Formula	Case	Method	Remark	Result
spinel-structured ZnAl2O4(001) covered by Co(0001)	-	r2SCAN+rVV10	-	separation between the metal and substrate slabs 2.21 angstrom
interstitial copper atom at the interface of SiO2 grown on (001)-oriented Si0.75Ge0.25	0.83·10¹⁴ at./cm²	r2SCAN meta-GGA	a nearly equal site gives another shift; includes band bending; an idealized interface; this method failed its lab check	upward shift of the SiO2 band edges relative to those of Si0.75Ge0.25 caused by the dopant -0.26 eV
a-SiO2/largely crystalline HfO2 with a dipole layer of mixed oxide, 50% Ba plus 50% V	-	r2SCAN meta-GGA	a learned potential made the glass	shift in threshold voltage -0.621 V; Δt (thickness added to the stack) 3.325 angstrom; energy per cation relative to the crystalline oxide -1.246 eV
Au(100) [Fm-3m]/InSb(100) [F-43m]	-	r2SCAN+rVV10	-	d_min (film–substrate) 2.70 angstrom; interfacial dipole energy 0.17 eV
largely disordered AlZn on an Al2O3 substrate, with 4.5 interfacial O atoms per nm²	-	r2SCAN meta-GGA	a learned potential made the glass; this method failed its lab check	WF_eff 3.963 eV
LaAlO3(10-14) [R-3c]/Sb2S3(100) [Pnma]	-	r2SCAN+rVV10	-	work of separation per unit area 0.70 J/m2; d_min (film–substrate) 2.22 angstrom; interfacial dipole energy -0.36 eV
ML BiOI in contact with HfTe2	-	r2SCAN+rVV10	-	unrelaxed W_sep 0.215 J/m2; sheet-to-surface distance 3.697 angstrom; contact work function 4.870 eV; vacuum level (VL) shift due to the added sheet -0.064 eV
C2/c Ta2O5(100) on P-6m2 WC(11-20)	-	r2SCAN+rVV10	this method missed its lab check	bulk static dielectric constant of the film material along the film normal 28.0; bulk high-frequency dielectric constant of the film material along the film normal 5.12